First-principles data

| Formula | Space group | Case | Functional | Result |
|---|---|---|---|---|
| iridium rhodium aluminum germanide (Ir2Rh4Al3Ge3) | Pmmm | - | DFT-PBEsol | electronic DOS in a window of about ±0.4 eV centered on the Fermi energy 0.357 states/eV per atom; Voigt–Reuss–Hill shear modulus 73.14 GPa; VRH Young's modulus 197.2 GPa; ν (Hill average) 0.348; polycrystalline P-wave velocity 5.330 km/s; polycrystalline transverse sound velocity 2.571 km/s |
| Si2H4O2SSe | Pc | at 2 GPa | r2SCAN+D3(BJ) | hole conductivity effective mass (directional harmonic mean) 2.537 m_e |